DFT results

Compound, Symmetry, Case, Functional, C11 [GPa], C12 [GPa], C13 [GPa], C33 [GPa], C44 [GPa]
ZrFeCoSi, P4222, -, PET-OMat-S (machine-learned potential), 189.6, 195.8, 134.2, 208.7, 64.95
InBr₂I, "P6₃/mmc, no. 194", on the lattice of TlBr2I, r2SCAN, 8.46, 7.06, 11.50, 23.22, -1.23